Task: estimate the r2SCAN+U with spin-orbit coupling result for orthorhombic yttrium orthoferrite.
Answer: magnetic canting angle θ 0.55 deg and canting-induced net magnetic moment per magnetic atom 0.047 μB